crystal, symmetry, method, remark, net moment [μB per atom]
ScNb4Ge3, #140, r2SCAN meta-GGA, the magnetic order is undecided, 0.04
NiV2O6, #15, r2SCAN+U+rVV10, -, 0.00
BiFeO4, #13, r2SCAN+U, -, 0.00
CdP2H, C2221, r2SCAN meta-GGA, -, 0.00